First-principles data

LiScZrS4 (space group Imma); r2SCAN with spin–orbit coupling; valence-band spin-orbit splitting Δ_SO: 0.10 eV; valence-band spin splitting Δ_v: 0.00 meV; valence-band spin-splitting coefficient α: 0.00 eV Å; spin-orbit-induced spin splitting in the conduction band: 0.00 meV; spin-splitting coefficient α for conduction electrons: 0.00 eV Å
Ag2Cr3NbS8 (space group P1); r2SCAN; magnetic moment per atom: 0.0 μB per atom
Ba2AuZn3Sn4 (space group P-4m2); r2SCAN; lightness (L*): 79; colour parameter a*: -1; CIELAB yellow-blue coordinate b*: -1; CIELAB chroma C*: 2
Sr5Rh2 (space group C2/c); r2SCAN; electronic density of states at the Fermi level N(E_F): 0.52 per eV per atom
Li3Pt2Si (space group I41/amd); r2SCAN; λ at the reflectance dip: 480 nm; reflectance at the dip minimum: 46 %
NbFeNiIr (space group Pmmm); r2SCAN; volume magnetization μ_0M: 0.40 T; spin polarization P at the Fermi energy: -66 %
Sc2Zr (space group R32); r2SCAN; EFG tensor eigenvalue V_zz for Zr: 5.87 ×10²¹ V/m²; quadrupole asymmetry parameter for zirconium: 0.00; magnitude of e²qQ/h at the Zr site: 25.0 MHz; highest Zr NQR frequency: 7.49 MHz
La3NS3 (space group Pnma); r2SCAN; bulk elastic modulus: 54 GPa
SrRh2Sn (space group P63/mmc); r2SCAN; intraband plasma frequency: 3.76 eV; rms band velocity at the Fermi level: 6.09 ×10⁵ m/s; resistivity–mean free path product (ρλ): 21.5 ×10⁻¹⁶ Ω m²; smallest intraband plasma frequency: 3.00 eV; largest principal value of ω_p: 4.08 eV; best-axis ρλ: 19.1 ×10⁻¹⁶ Ω m²
CaLaMg2Sn2 (space group P-3m1); r2SCAN; magnitude of e²qQ/h at the La site: 13.5 MHz; highest La NQR frequency: 2.89 MHz; EFG tensor eigenvalue V_zz for Mg: 1.70 ×10²¹ V/m²; quadrupole asymmetry parameter for magnesium: 0.00; magnitude of e²qQ/h at the Mg site: 8.16 MHz; highest Mg NQR frequency: 2.45 MHz
Cs2SrU3S8 (space group R3m); r2SCAN+rVV10; minimum U–S interatomic distance: 2.70 Å; minimum Sr–S interatomic distance: 2.89 Å; minimum Cs–S interatomic distance: 3.30 Å
K4Er(P3O9)2Cl·3H2O (space group P63/m); r2SCAN; m_e* (DOS): 0.54 m0; N_C (300 K): 1e+19 cm^-3; energy separation to the next conduction band: 0.77 eV; hole mass: 4.2 m0; hole DOS effective mass: 8.8 m0; effective density of states for holes at T = 300 K: 6.6e+20 cm^-3
Hf2VAl (space group P4/mmm); r2SCAN; mean Hf Bader volume: 18.3 Å³; mean V Bader volume: 16.9 Å³; mean Al Bader volume: 20.8 Å³
K2Au (space group I4/mcm); r2SCAN; EFG tensor eigenvalue V_zz for K: -1.73 ×10²¹ V/m²; quadrupole asymmetry parameter for potassium: 0.46; magnitude of e²qQ/h at the K site: 2.52 MHz; highest K NQR frequency: 1.30 MHz
C6H15N3O7 (space group C2/c); r2SCAN+rVV10; b-axis hole effective mass: 11 m0
LaZn2Ga4 (space group Cmmm); r2SCAN; interband contribution to ε_2 at 3 eV: 16; interband contribution to ε_2 at 5 eV: 5.6